Simulation summary

Task: estimate the r2SCAN with spin-orbit coupling result for Pb$_{4}$SbF$_{11}$ [I4, tetragonal].
Answer: r2SCAN spin splitting at the valence band maximum 1 meV, r2SCAN spin splitting at the conduction band minimum 51 meV, Rashba parameter at the conduction band minimum (r2SCAN) 0.34 eV Å, single-axis share of the spin texture at the conduction band minimum in r²SCAN 79 % and overall weight of one spin axis in the CB-edge spin texture with the r2SCAN meta-GGA 45 %

Task: estimate the r2SCAN with spin-orbit coupling result for tetragonal zircon BVO [I4$_{1}$/amd, tetragonal].
Answer: r2SCAN spin splitting at the valence band maximum 0.000 meV, valence-band-edge Rashba constant calculated with r²SCAN 0.00 eV Å, r2SCAN spin splitting at the conduction band minimum 0.000 meV, Rashba parameter at the conduction band minimum (r2SCAN) 0.00 eV Å and valley splitting energy at the top of the valence band with the r2SCAN meta-GGA 0.000 meV

Q: What does r2SCAN with spin-orbit coupling give for NaAgBi2Te4 [Imma]?
A: The r2SCAN spin splitting at the valence band maximum is 0.000 meV, the valence-band-edge Rashba constant calculated with r²SCAN is 0.00 eV Å, the r2SCAN spin splitting at the conduction band minimum is 0.000 meV, the Rashba parameter at the conduction band minimum (r2SCAN) is 0.00 eV Å and the valley splitting energy at the top of the valence band with the r2SCAN meta-GGA is 0.000 meV.

Q: What does r2SCAN with spin-orbit coupling give for Cs2ZrCl6 [Fm-3m]?
A: The r2SCAN spin splitting at the valence band maximum is 0.000 meV, the valence-band-edge Rashba constant calculated with r²SCAN is 0.00 eV Å, the r2SCAN spin splitting at the conduction band minimum is 0.000 meV, the Rashba parameter at the conduction band minimum (r2SCAN) is 0.00 eV Å and the valley splitting energy at the top of the valence band with the r2SCAN meta-GGA is 0.000 meV.

Q: What does r2SCAN with spin-orbit coupling give for TlBiCdTe$_{3}$ [R3m, rhombohedral]?
A: The r2SCAN spin splitting at the valence band maximum is 66 meV, the r2SCAN spin splitting at the conduction band minimum is 151 meV, the Rashba parameter at the conduction band minimum (r2SCAN) is 2.49 eV Å, the single-axis share of the spin texture at the conduction band minimum in r²SCAN is 50 % and the overall weight of one spin axis in the CB-edge spin texture with the r2SCAN meta-GGA is 50 %.

Q: What does r2SCAN with spin-orbit coupling give for Ba$_{2}$HgAs$_{2}$ [Cmce, orthorhombic]?
A: The r2SCAN spin splitting at the valence band maximum is 0.000 meV, the valence-band-edge Rashba constant calculated with r²SCAN is 0.00 eV Å, the r2SCAN spin splitting at the conduction band minimum is 0.000 meV, the Rashba parameter at the conduction band minimum (r2SCAN) is 0.00 eV Å and the valley splitting energy at the top of the valence band with the r2SCAN meta-GGA is 0.000 meV.

Q: What does r2SCAN with spin-orbit coupling give for Ca2LaH7 [P3m1]?
A: The r2SCAN spin splitting at the valence band maximum is 0.000 meV, the valence-band-edge Rashba constant calculated with r²SCAN is 0.01 eV Å, the r2SCAN spin splitting at the conduction band minimum is 56 meV and the valley splitting energy at the top of the valence band with the r2SCAN meta-GGA is 0.000 meV.

Q: What does r2SCAN with spin-orbit coupling give for BiTeI [Pnma]?
A: The r2SCAN spin splitting at the valence band maximum is 0.000 meV, the valence-band-edge Rashba constant calculated with r²SCAN is 0.00 eV Å, the r2SCAN spin splitting at the conduction band minimum is 0.000 meV, the Rashba parameter at the conduction band minimum (r2SCAN) is 0.00 eV Å and the valley splitting energy at the top of the valence band with the r2SCAN meta-GGA is 0.000 meV.

Task: estimate the r2SCAN with spin-orbit coupling result for SrPbZr$_{2}$S$_{6}$ [Pmc2$_{1}$, orthorhombic].
Answer: r2SCAN spin splitting at the valence band maximum 9 meV, r2SCAN spin splitting at the conduction band minimum 0.000 meV, Rashba parameter at the conduction band minimum (r2SCAN) 0.03 eV Å and valley splitting energy at the top of the valence band with the r2SCAN meta-GGA 9 meV

Q: What does r2SCAN with spin-orbit coupling give for Rb$_{2}$CuAuCl$_{6}$ [I4/mmm, tetragonal]?
A: The r2SCAN spin splitting at the valence band maximum is 0.000 meV, the valence-band-edge Rashba constant calculated with r²SCAN is 0.00 eV Å, the r2SCAN spin splitting at the conduction band minimum is 0.000 meV, the Rashba parameter at the conduction band minimum (r2SCAN) is 0.00 eV Å and the valley splitting energy at the top of the valence band with the r2SCAN meta-GGA is 0.000 meV.

Task: estimate the r2SCAN with spin-orbit coupling result for vacancy-ordered double perovskite Cs2PdBr6 [Fm-3m].
Answer: r2SCAN spin splitting at the valence band maximum 0.000 meV, valence-band-edge Rashba constant calculated with r²SCAN 0.00 eV Å, r2SCAN spin splitting at the conduction band minimum 0.000 meV, Rashba parameter at the conduction band minimum (r2SCAN) 0.00 eV Å and valley splitting energy at the top of the valence band with the r2SCAN meta-GGA 0.000 meV

Task: estimate the r2SCAN with spin-orbit coupling result for WS$_{2}$ (tungsten disulphide) [R-3m, rhombohedral].
Answer: r2SCAN spin splitting at the valence band maximum 0.000 meV, valence-band-edge Rashba constant calculated with r²SCAN 0.00 eV Å, r2SCAN spin splitting at the conduction band minimum 0.000 meV, Rashba parameter at the conduction band minimum (r2SCAN) 0.00 eV Å and valley splitting energy at the top of the valence band with the r2SCAN meta-GGA 0.000 meV

Q: What does r2SCAN with spin-orbit coupling give for CuMgI$_{3}$ [P-3m1, trigonal]?
A: The r2SCAN spin splitting at the valence band maximum is 0.000 meV, the valence-band-edge Rashba constant calculated with r²SCAN is 0.00 eV Å, the r2SCAN spin splitting at the conduction band minimum is 0.000 meV, the Rashba parameter at the conduction band minimum (r2SCAN) is 0.00 eV Å and the valley splitting energy at the top of the valence band with the r2SCAN meta-GGA is 0.000 meV.

Q: What does r2SCAN with spin-orbit coupling give for Zr$_{2}$RuPtSb$_{2}$ [R3m, rhombohedral]?
A: The r2SCAN spin splitting at the valence band maximum is 1 meV, the r2SCAN spin splitting at the conduction band minimum is 37 meV, the Rashba parameter at the conduction band minimum (r2SCAN) is 0.22 eV Å, the single-axis share of the spin texture at the conduction band minimum in r²SCAN is 82 % and the overall weight of one spin axis in the CB-edge spin texture with the r2SCAN meta-GGA is 42 %.

Q: What does r2SCAN with spin-orbit coupling give for Na$_{3}$La$_{5}$Sb$_{6}$ [R3, rhombohedral]?
A: The r2SCAN spin splitting at the valence band maximum is 6 meV, the valence-band-edge Rashba constant calculated with r²SCAN is 0.22 eV Å, the r²SCAN VB-edge uniaxial spin fraction is 48 %, the overall single-axis fraction of the VBM spin texture (r2SCAN) is 44 % and the r2SCAN spin splitting at the conduction band minimum is 6 meV.

Task: estimate the r2SCAN with spin-orbit coupling result for Ac2TeSeF2 [P4/nmm].
Answer: r2SCAN spin splitting at the valence band maximum 0.000 meV, valence-band-edge Rashba constant calculated with r²SCAN 0.00 eV Å, r2SCAN spin splitting at the conduction band minimum 0.000 meV, Rashba parameter at the conduction band minimum (r2SCAN) 0.00 eV Å and valley splitting energy at the top of the valence band with the r2SCAN meta-GGA 0.000 meV

Q: What does r2SCAN with spin-orbit coupling give for RbPbF$_{3}$ (rubidium lead fluoride) [Pnma, orthorhombic]?
A: The r2SCAN spin splitting at the valence band maximum is 0.000 meV, the valence-band-edge Rashba constant calculated with r²SCAN is 0.00 eV Å, the r2SCAN spin splitting at the conduction band minimum is 0.000 meV, the Rashba parameter at the conduction band minimum (r2SCAN) is 0.00 eV Å and the valley splitting energy at the top of the valence band with the r2SCAN meta-GGA is 0.000 meV.

Q: What does r2SCAN with spin-orbit coupling give for Bi$_{2}$Al$_{5}$Se$_{8}$Br$_{5}$ [P3m1, trigonal]?
A: The r2SCAN spin splitting at the valence band maximum is 2 meV, the r2SCAN spin splitting at the conduction band minimum is 0.000 meV, the Rashba parameter at the conduction band minimum (r2SCAN) is 0.01 eV Å and the valley splitting energy at the top of the valence band with the r2SCAN meta-GGA is 0.000 meV.

Q: What does r2SCAN with spin-orbit coupling give for La$_{2}$SnTe$_{3}$ [P4$_{2}$/nmc, tetragonal]?
A: The r2SCAN spin splitting at the valence band maximum is 0.000 meV, the valence-band-edge Rashba constant calculated with r²SCAN is 0.00 eV Å, the r2SCAN spin splitting at the conduction band minimum is 0.000 meV, the Rashba parameter at the conduction band minimum (r2SCAN) is 0.00 eV Å and the valley splitting energy at the top of the valence band with the r2SCAN meta-GGA is 0.000 meV.

Task: estimate the r2SCAN with spin-orbit coupling result for Cu$_{2}$Al$_{3}$AsSe$_{4}$ [I-4m2, tetragonal].
Answer: r2SCAN spin splitting at the valence band maximum 0.000 meV, valence-band-edge Rashba constant calculated with r²SCAN 0.05 eV Å, r2SCAN spin splitting at the conduction band minimum 0.000 meV, Rashba parameter at the conduction band minimum (r2SCAN) 0.03 eV Å and valley splitting energy at the top of the valence band with the r2SCAN meta-GGA 0.000 meV

Q: What does r2SCAN with spin-orbit coupling give for α-BiB3O6 [C2]?
A: The r2SCAN spin splitting at the valence band maximum is 48 meV, the valence-band-edge Rashba constant calculated with r²SCAN is 0.37 eV Å, the r²SCAN VB-edge uniaxial spin fraction is 99 %, the overall single-axis fraction of the VBM spin texture (r2SCAN) is 99 % and the r2SCAN spin splitting at the conduction band minimum is 176 meV.

Task: estimate the r2SCAN with spin-orbit coupling result for NaCuSe [P4/nmm].
Answer: r2SCAN spin splitting at the valence band maximum 0.000 meV, valence-band-edge Rashba constant calculated with r²SCAN 0.00 eV Å, r2SCAN spin splitting at the conduction band minimum 0.000 meV, Rashba parameter at the conduction band minimum (r2SCAN) 0.00 eV Å and valley splitting energy at the top of the valence band with the r2SCAN meta-GGA 0.000 meV

Task: estimate the r2SCAN with spin-orbit coupling result for orthorhombic Ag1 Bi1 Cl2 Se1 [#63].
Answer: r2SCAN spin splitting at the valence band maximum 0.000 meV, valence-band-edge Rashba constant calculated with r²SCAN 0.00 eV Å, r2SCAN spin splitting at the conduction band minimum 0.000 meV, Rashba parameter at the conduction band minimum (r2SCAN) 0.00 eV Å and valley splitting energy at the top of the valence band with the r2SCAN meta-GGA 0.000 meV

Task: estimate the r2SCAN with spin-orbit coupling result for LiAu$_{2}$Cl$_{3}$ [C222$_{1}$, orthorhombic].
Answer: r2SCAN spin splitting at the valence band maximum 2 meV, valence-band-edge Rashba constant calculated with r²SCAN 0.04 eV Å, r2SCAN spin splitting at the conduction band minimum 0.000 meV, Rashba parameter at the conduction band minimum (r2SCAN) 0.00 eV Å and valley splitting energy at the top of the valence band with the r2SCAN meta-GGA 0.000 meV